First-principles data

With GGA-PBEsol, we obtain for a Mn(Nb) center in niobium monosulfide (space group P3m1, No. 156) (1 in 18) a mean density of states in a window of roughly ±0.4 eV centred on EF of 0.558 states/eV per atom, a spin polarisation of the electronic states near the Fermi level of -4.46 %, a total spin moment ms of the cell of 3.083 μB and a largest atomic spin magnetic moment of 3.268 μB. Calculations on a S(B) center in platinum boride Pt₂B (space group P6₃/mmc, No. 194) (1 in 8) with r²SCAN yield a mean density of states in a window of roughly ±0.4 eV centred on EF of 0.413 states/eV per atom. With HSEsol, we obtain for F substituting for C in tetragonal YC2 (space group I4/mmm) (1 in 16) a mean density of states in a window of roughly ±0.4 eV centred on EF of 0.188 states/eV per atom. Calculations on a Sb(Bi) center (site 2 of 2) in magnesium iron bismuth oxide MgFeBi₂O₆ (space group R3, No. 146) (1 in 8) with HSE yield a mean density of states in a window of roughly ±0.4 eV centred on EF of 0.076 states/eV per atom, a spin polarisation of the electronic states near the Fermi level of 99.78 %, a total spin moment ms of the cell of 18 μB and a largest atomic spin magnetic moment of 4.099 μB. With SG4, we obtain for Zr₄CuSe₄S₄ (space group I4̄m2, No. 119) a mean density of states in a window of roughly ±0.4 eV centred on EF of 0.311 states/eV per atom. With AM05, we obtain for intermetallic VWRu₆ (space group P6̄m2, No. 187) a mean density of states in a window of roughly ±0.4 eV centred on EF of 1.159 states/eV per atom. Calculations on WRuB4 (space group P-6m2) with GGA-PBEsol yield a mean density of states in a window of roughly ±0.4 eV centred on EF of 0.303 states/eV per atom. Calculations on CuAgGe₂P₂S₂ (space group Pm, No. 6) with SCAN+rVV10 yield a mean density of states in a window of roughly ±0.4 eV centred on EF of 0.106 states/eV per atom. Calculations on Sc3Ti3FeBi2 (space group P-62m) with WC yield a mean density of states in a window of roughly ±0.4 eV centred on EF of 1.141 states/eV per atom, a spin polarisation of the electronic states near the Fermi level of 1.75 % and a largest atomic spin magnetic moment of 0.394 μB. Calculations on Al substituting for Fe (site 2 of 6) in MnFe9CoPt (space group P4mm) (1 in 18) with r²SCAN yield a mean density of states in a window of roughly ±0.4 eV centred on EF of 0.564 states/eV per atom, a spin polarisation of the electronic states near the Fermi level of -46.67 % and a largest atomic spin magnetic moment of 3.374 μB. Calculations on W substituting for Zr (site 1 of 3) in Zr5Ti3N8 (space group P4/mmm) (10% W) with r2SCAN+SOC yield a mean density of states in a window of roughly ±0.4 eV centred on EF of 0.387 states/eV per atom. Calculations on a Cᵢ× center in Ti₃HfCN₃ (space group Amm2, No. 38) (32-atom cell) with LDA yield a mean density of states in a window of roughly ±0.4 eV centred on EF of 0.348 states/eV per atom. Calculations on intermetallic V₆IrAu (space group Pm3̄, No. 200) with LDA yield a mean density of states in a window of roughly ±0.4 eV centred on EF of 1.116 states/eV per atom. With MGGAC, we obtain for a V(B)× center in barium palladium boride BaPd₄B (space group Pnma, No. 62) (24-atom cell) a mean density of states in a window of roughly ±0.4 eV centred on EF of 0.306 states/eV per atom. With LDA, we obtain for a V(Ag)× center (next to 3 Ag and 9 Au) in intermetallic PdAu₇Ag₄ (space group P1̄, No. 2) (24-atom cell) a mean density of states in a window of roughly ±0.4 eV centred on EF of 0.295 states/eV per atom. Calculations on Ta8VN9 (space group R3m) (far pair) with HSE yield a mean density of states in a window of roughly ±0.4 eV centred on EF of 0.030 states/eV per atom.